First-principles data

r²SCAN predicts that ScFe2Co3 (space group R3m) has a total magnetic moment per atom of 1.64 μB per atom. r²SCAN gives Nb2NiB2 (space group P4/mbm) a total magnetic moment per atom of 0.00 μB per atom. r2SCAN+rVV10 predicts that TlH5P2O8 (space group C2/c) has a total magnetic moment per atom of 0.00 μB per atom. r²SCAN gives KCaP (space group P63/mmc) a total magnetic moment per atom of 0.00 μB per atom. r²SCAN gives BaRh5SnGe2 (space group Cmcm) a total magnetic moment per atom of 0.00 μB per atom. r²SCAN gives LaLuZn4 (space group F-43m) a total magnetic moment per atom of 0.00 μB per atom. r²SCAN gives LiCa2H4 (space group I4/mmm) a total magnetic moment per atom of 0.14 μB per atom. r²SCAN gives Na2FeNS (space group I212121) a total magnetic moment per atom of 0.00 μB per atom. r2SCAN+U gives Cs3VI2Br3 (space group Cmcm) a total magnetic moment per atom of 0.00 μB per atom. PBE gives NiVSe (space group Pnma) a total magnetic moment per atom of 0.00 μB per atom. rev-vdW-DF2 gives cinnabar HgTe (space group P3121) a total magnetic moment per atom of 0.00 μB per atom. r²SCAN predicts that Li2MgGe (space group Fm-3m) has a total magnetic moment per atom of 0.00 μB per atom. r²SCAN predicts that K2Cu2IrO6 (space group C2/m) has a total magnetic moment per atom of 0.00 μB per atom. r²SCAN gives Gd2OsGe (space group Amm2) a total magnetic moment per atom of 0.04 μB per atom. r2SCAN+rVV10 predicts that Cs2InSbCl6 (space group Fm-3m) has a total magnetic moment per atom of 0.00 μB per atom. r²SCAN predicts that Ti2ReO6 (space group P42/mnm) (remark: the magnetic order is undecided) has a total magnetic moment per atom of 0.00 μB per atom. PBE gives CuAlF6 (space group P21/c) a total magnetic moment per atom of 0.00 μB per atom. r2SCAN+rVV10 predicts that KHSeO3 (space group P-1) has a total magnetic moment per atom of 0.00 μB per atom. r2SCAN+rVV10 gives RbSnIBr2 (space group Pnma) a total magnetic moment per atom of 0.00 μB per atom. r²SCAN predicts that SrMg2Rh2 (space group I4/mmm) has a total magnetic moment per atom of 0.00 μB per atom. PBE gives o-CsCu5S3 a total magnetic moment per atom of 0.00 μB per atom. PBEsol gives Sr2Cu2O5 (space group P2/m) a total magnetic moment per atom of 0.00 μB per atom. r²SCAN gives ThMn2Ge2 (space group I4/mmm) a total magnetic moment per atom of 0.00 μB per atom. PBE predicts that AgCr2Te4 (space group Fd-3m) has a total magnetic moment per atom of 0.78 μB per atom. r²SCAN gives VMnBC (space group Cmcm) a total magnetic moment per atom of 0.00 μB per atom. r2SCAN+rVV10 predicts that anti-CdI2-type dititanium oxide has a total magnetic moment per atom of 0.00 μB per atom. PBE predicts that CsCl-type lithium auride has a total magnetic moment per atom of 0.00 μB per atom. r²SCAN gives Na2Pt2In (space group P4/mbm) a total magnetic moment per atom of 0.00 μB per atom. r2SCAN+D4 predicts that silver hexathiohypodiphosphate (Ag2PS3) (space group P-31m) has a total magnetic moment per atom of 0.00 μB per atom. PBE predicts that La2Ce5O10Te2 (space group I4/mmm) has a total magnetic moment per atom of 0.11 μB per atom. HSE06 predicts that beryllium carbonate (BeCO3) (space group P3121) has a total magnetic moment per atom of 0.00 μB per atom. r2SCANh gives Tl3SbS3 (space group R3m) a total magnetic moment per atom of 0.00 μB per atom.